When silver indium telluride (AgInTe2) (P-4m2) is calculated with DFT (r2SCAN), the a is 4.547 Å, the lattice parameter c is 6.587 Å, the crystal density is 5.827 g cm⁻³ and the ⟨dNN⟩ is 2.796 Å. As measured, AgInTe2 (chalcopyrite, I-42d) has a density of 6.12 g/cm³ (X-ray).